DFT results

bare W(100) slab, one impact of a neutral 8 eV He atom, incident along the normal, on a line that passes 1.27 Å from W at the top and 1.01 Å from W 1.5 Å below the top, slab at 0 K by r2SCAN molecular dynamics (remark: one trajectory, not a mean) → greatest depth of the He (below the host's highest atom, negative above it) -0.01 Å, closest approach of the projectile to any W atom 1.46 Å, greatest recoil energy of any of the slab's W atoms 0.14 eV